| Formula | Space group | Case | Method | Harmonic mean of the directional hole effective masses [m0] |
|---|---|---|---|---|
| hexagonal K3Cl2I | P-6m2 | P = 6 GPa | DFT-r2SCAN | 0.802 |